DFT results

WMoSe4, sheet, on the lattice of WMoS4
functional: optB88-vdW
electron affinity: 3.90 eV

Ni₄CoSi₁₀ (I4/m, tetragonal), pressure: 10 GPa
functional: r2SCAN
volume: 12.1 Å³ per atom